Computed values

## BaCuP in P6_3/mmc, (10-12) facet
DFT-r2SCAN results
non-dissociative NH3 adsorption energy with the r2SCAN functional: -0.76 eV

## AcAl2 in Imma
DFT-r2SCAN results
density: 5.93 g/cc
E_hull (compound itself excluded from the hull): 82 meV/atom
cohesion energy: 3.96 eV atom⁻¹
DOS at the Fermi level: 0.47 per eV per atom

## YPd5Hg2 in I4/mmm
DFT-r2SCAN results
ΔHf: -0.52 eV atom⁻¹

## ZrSi2 (zirconium disilicide) in Cmcm, (021) facet, slab: large
RPBE results
ΔE_H (RPBE): -0.45 eV